Simulation summary

1. USb₂O₆ (C2/m): r2SCAN+rVV10 density 7.26 g/cm³, energy above competing phases 7 meV/atom, cohesive energy 5.47 eV/atom
2. CdZn₃Te₄ (P4̄3m), C in an interstitial position: r2SCAN+rVV10 (remark: with the framework broken) binding energy of one added C atom -4.91 eV
3. (001) Sc₄ZrN₅ surface (I4/m): r2SCAN meta-GGA surface energy 1.44 J/m²
4. cubic SrHfO₃ (Pm3̄m): r2SCAN meta-GGA volume 14.0 Å³ per atom
5. (130) Ti₄O₅ surface (I4/m): DFT (PBEsol) surface energy 1.10 J/m²
6. Li₂MgSi (P4̄3m): HSE06 hybrid DFT calculated least direct gap 0.61 eV
7. Sc₃AsS (Pnma): r2SCAN meta-GGA (remark: the magnetic order is undecided) magnetic moment 0.00 μB per atom
8. Y3Ni2Ge3 (Cmcm): r2SCAN meta-GGA volume 19.0 Å³ per atom
9. Cu2Te2Se (P-1): r2SCAN meta-GGA magnetic moment 0.00 μB per atom
10. CdBeS₂ (Pna2₁): r2SCAN meta-GGA density 4.03 g/cm³, energy above competing phases 30 meV/atom, cohesive energy 3.67 eV/atom
11. (116) ZrGaGe surface (I4₁/amd): r2SCAN meta-GGA work function 3.97 eV
12. LaVO4 (I41/a): HSE06 hybrid DFT calculated least direct gap 4.80 eV
13. Cu2ZnGeTeS3 (P1): HSE06 hybrid DFT calculated band gap 1.49 eV
14. Ca₂Pd₃Au₄ (Fmmm): r2SCAN meta-GGA magnetic moment 0.00 μB per atom
15. Ac₂Ge₂Te (R3̄m), neutral vacant Te site, μ_Te at the Te-rich limit: r2SCAN+rVV10 formation energy 4.38 eV
16. Mg₂InSbN₄ (Pmn2₁), Al in an interstitial position: r2SCAN meta-GGA volume that one added Al atom takes up 20.9 Å³, change of the cell's net moment with one Al atom added 0.00 μB
17. Mg₂SnGeP₄ (I4̄), Ga dopant on a Sn site: the study of a defect (r2SCAN, against HSE06's band edges) defect's formation energy in mid-gap, under the growth that favours it 0.49 eV, defect's formation energy in mid-gap on its cheapest site, under the growth that favours it 0.49 eV
18. Li₂Ge₂O₅ (Ccc2): r2SCAN meta-GGA volume 12.5 Å³ per atom
19. AgMg₂AlS₄ (Pmn2₁): r2SCAN+rVV10 magnetic moment 0.00 μB per atom
20. NiFeGaO4 (Imma): r2SCAN meta-GGA calculated band gap 1.28 eV
21. BiBO₃ (P2₁/c): the study of doping limits (r2SCAN+rVV10, against HSE06's band edges) n-type doping limit below the conduction-band bottom 1.73 eV, p-type doping limit above the valence-band top 0.62 eV
22. Lu₂Ge₂O₇ (C2/m), vacant O site: r2SCAN, against HSE06's band edges defect's donor level, below the conduction-band bottom 2.80 eV, defect's acceptor level, above the valence-band top 4.93 eV, defect's deepest level, from the nearer band edge 2.80 eV
23. L-Mg₂NF: HSE06 hybrid DFT calculated band gap 3.61 eV
24. (110) K₂ZnSnSe₄ surface (I4̄2m): r2SCAN meta-GGA surface energy 0.22 J/m²